Calculated properties

* YInCu2Te4 (P2/m): DFT (r2SCAN) softest optical mode frequency at q = 0 (negative if unstable) 36.04 cm^-1
* CdInPS (No. 160), +1.2% uniaxial strain along [0001]: TASK theoretical minimum direct energy gap 1.921 eV